DFT results

crystal & space group & system & theory & remark & result \\
\hline
NbMo3S2Se6 & P3m1 & - & rev-vdW-DF2 & - & volume per atom 20.1 Å^3/atom \\
tetragonal Y$_{2}$RePt$_{3}$Si$_{4}$ & P-4m2 & - & MACE-MPA-0 (machine-learned potential) & - & formation energy -0.99 eV per atom \\
tetragonal Ni$_{9}$Al$_{2}$Si & P4/mmm & at 4.5 GPa & PBEsol & - & volume per atom 10.5 Å^3/atom \\
rhombohedral Mn$_{2}$CrGeS$_{6}$ & R3 & +4.5% uniaxial strain along [0001] & HISS & - & maximum local spin moment 3.956 μ_B \\
tetragonal CaTaNbRu$_{3}$ & I4/mmm & - & PBEsol & - & calculated band-gap energy 0.00 eV \\
hexagonal MnGa$_{2}$Al$_{6}$ & P-62c & - & PBEsol & - & bulk modulus B 96 GPa \\
monoclinic Li$_{7}$Cu & C2/m & - & r²SCAN & doubtful & length of lattice vector a 10.07 Å \\
monoclinic V$_{3}$WCo$_{4}$Ge$_{4}$ & Pm & - & N12 & - & volume per atom 12.6 Å^3/atom \\